[r²SCAN on HSE06 geometries] C-type Y2O3, Cu_Y, charge +1, spin 1/2, on the Y site with 6 O at a mean 2.28 Å, about C1 symmetry: net spin on all the Cu atoms = 0.00 electrons, net spin on all the O atoms = 1.02 electrons, net spin on all the Y atoms = -0.03 electrons
[r²SCAN molecular dynamics] O/Al(111) at a coverage of 10.9 atoms/nm², recoil ejection of Al from the surface, kick along the outward normal to the Al atom, which has 9 Al-Al and 3 Al-O bonds to the surface and lies 0.68 Å below the highest atom, 0.83 nm² cell at 0 K, one trajectory after a recoil of 9.519 eV: magnetic moment within the Al's atomic spheres (at 6.62 fs) = 0.00 μB, magnetic moment within the Al's atomic spheres (at 13.46 fs) = 0.00 μB, magnetic moment within the Al's atomic spheres (at 19.24 fs) = 0.20 μB, magnetic moment within the Al's atomic spheres (at 26.53 fs) = 0.18 μB, magnetic moment within the Al's atomic spheres (at 33.54 fs) = 0.00 μB, magnetic moment within the Al's atomic spheres (at 43.32 fs) = 0.00 μB
[r²SCAN + one-dimensional multiphonon theory with HSE06 coupling] β-Si3N4 (P63/m), V_N-Hf_Si associate, on the N site with 3 Si neighbours at a mean 1.73 Å, net spin 0 μB at charge -1 and 1 μB at charge -2, in a metastable form at charge -2 (remark: other routes probably dominate; such values missed their lab check badly, and real capture can be far faster): direct multiphonon capture cross-section at 300 K (electron capture at charge -1) = 2.4e-21 cm²
[DFT-HSE06] Ge on Si's site near the interface of HfO2/SiO2 on Si(001), 1.2 Å into the amorphous SiO2 from interface 2, the first interface of SiO2 with HfO2, at a site bonded to 4 O, Fermi level at the VBM of Si, against Ge and Si (remark: one site in one model; not checked against measurements): formation energy (charge 0) = 3.67 eV
[DFT-HSE06] MgZn7Se8 (F-43m), Rh_Zn, an ordered alloy, on the 4b site with 4 Se neighbours at a mean 2.47 Å, with the pure elements as reservoirs (remark: a hybrid suits this metal reservoir poorly; not checked against measurements): formation energy with Fermi level in mid gap = 1.99 eV, most stable charge with Fermi level in mid gap = 0.00 e, formation energy with Fermi level at valence band top (charge +1) = 1.70 eV, formation energy with Fermi level at valence band top (charge 0) = 1.99 eV, formation energy with Fermi level at valence band top (charge -1) = 4.03 eV
[DFT-r2SCAN] a-In–Ga–Zn–O with cation ratio In:Ga:Zn = 2:1:2, Ga atom (bonded to 5 O; to 4 O without the defect; 2.55 Å from the defect) at interstitial H (charge -1; as a hydroxyl; nearest metals Ga at 2.3 Å, Ga at 2.5 Å, Ga at 2.6 Å, Zn at 2.6 Å and In at 2.6 Å) (remark: not checked against measurements; a learned potential made the glass; metals trap two of the electrons, and in HSE06 such forms are almost never as stable as charge +1; includes a lasting rearrangement of the glass; without the cell's charged background, about 0.2 eV higher per unit of positive charge; with the core hole its sign may differ): initial-state Ga 1s binding-energy shift (relative to its element's mean in the defect-free film) = 0.28 eV, initial-state Ga 1s binding-energy shift (relative to the same atom without the defect) = -0.18 eV
[harmonic transition-state theory on RPBE//rev-vdW-DF2] MoCl5* → MoCl4* + Cl* on the Si-terminated Mo3Si(110) surface with 5.9 CH3/nm² preadsorbed, 1.35 nm² cell (remark: the layer rearranges into a higher form than its reference, and a lower one may exist; may be too fast, as any rise to the separated fragments isn't counted; the reactant is unbound in this method, so this means little): log10 of the forward rate constant in s⁻¹ (200 °C) = 8.4, log10 of the forward rate constant in s⁻¹ (300 °C) = 9.2, log10 of the forward rate constant in s⁻¹ (400 °C) = 9.8
[r²SCAN on r²SCAN+rVV10 geometries] Si(100)-(2×1):Cl with Cl–Si–Si–Cl dimers, reacted ZnMe2 (split into CH3ClZn (with Cl from the slab, with no bond to the surface) and CH3 (on Si)), coverage 0.85 per nm² (remark: other products may be lower): shift of the vacuum level by the adsorbate (relative to the adsorbate-free surface) = -0.14 eV
[r²SCAN+rVV10] shorted FeCAP made of (001)-oriented Pca21 Hf0.5Zr0.5O2 and (100)-oriented, oxygen-terminated IrO2 electrodes, 10 cation planes thick, ordered alloy, rutile IrO2 strained to fit the film, abrupt single-domain model, polarization counted from cubic fluorite (remark: this method missed its lab check; includes any change in the interface's bonding): change in the electron barrier on polarization switching (pointing away from the electrode minus toward it) = 2.06 eV, effective screening length = 0.277 Å
[PBEsol ΔSCF on r²SCAN+rVV10 geometries] OH-terminated α-cristobalite SiO2(101) bearing 4.9 single Si–OH groups per square nanometer, C atom (in C2H6Ga; bonded to 3 H and C) of the adsorbed product of the step O-GaEt2* → O-GaHEt* + CH2=CH2 (earlier: GaEt3 binds at O-H and loses Et as C2H6), coverage 0.61 per nm² (remark: not checked against measurements; the product may have lower forms): core-level C 1s binding-energy shift (relative to C bonded to 3 H and C in gaseous GaEt3) = -0.44 eV
[r²SCAN-D4/SMD//B3LYP-D4] aqueous oxidation of the Si-Ge bond of Si(OH)-Ge at a corner of a ten-atom cage cut from silicon and capped with H, as on a (111) face, with Si elsewhere (a cluster model of SiGe) by HO2⁻, 3 further explicit waters, etchant at 1 mol/L, multistep oxidation (remark: this method missed its lab check): Gibbs energy of the reactant complex relative to the separated reactants (25 °C) = -24.7 kJ/mol, Gibbs energy of the first transition state relative to the separated reactants (Si-O forms, 25 °C) = 21.6 kJ/mol, Gibbs energy of the intermediate relative to the separated reactants (adduct, 25 °C) = -9.0 kJ/mol, Gibbs energy of the second transition state relative to the separated reactants (Ge-O forms, Si-Ge breaks and O-O breaks, 25 °C) = -16.3 kJ/mol, Gibbs energy of the product complex relative to the separated reactants (25 °C) = -428.3 kJ/mol
[optB88-vdW//rev-vdW-DF2] dissociation of adsorbed AlClF2 into adsorbed AlF2 and Cl on the Al/Ru-terminated RuAl(110) surface (remark: the same calculation in rev-vdW-DF2 missed its lab check): activation barrier from the adsorbed reactant = 0.14 eV, energy of the transition state relative to the gas-phase reactant = -1.89 eV
[PBEsol on r²SCAN geometries] TiSi2 (Cmcm), vacancy-mediated Ag diffusion, on Si's site, paired with a vacancy of Si, axes a < c < b, rich limits set by the pure elements or spontaneous vacancies, ignoring other compounds (remark: the same calculation in r2SCAN missed its lab check; diffusion in real samples may be far faster): activation energy of diffusion with equilibrium vacancies (Ti-rich) = 1.04 eV, activation energy of diffusion with equilibrium vacancies (Si-rich) = 2.05 eV
[PBE0-D3(BJ)//ωB97X-D3(BJ)] gaseous Cu(OH)(iPr-amd)⁺, triplet, cation of: (N,N'-diisopropylacetamidinato)(hydroxo)copper (remark: the singlet is spin-contaminated, so the true gap is probably about twice this): electronic energy of the singlet relative to the triplet = 0.09 eV
[rev-vdW-DF2] bare AlN(10-10), ordered monolayer of the alcohol C8H18O (R-OH → RO* + H*, R = octyl, H* on a surface anion), 2.59 molecules per nm², 2 per cell (remark: this kind of calculation missed its lab check; such tilts were far too large): mean tilt of the tails from the surface normal = 66 degrees
[r²SCAN+rVV10 with HSE06 band edges] Bi3SbTe6 (R-3m), interstitial Si, an ordered alloy (remark: a lower state may be missing; such peaks were too low in GaN; this method missed its lab check on levels): emission peak if radiative (hole capture at charge +3) = 0.27 eV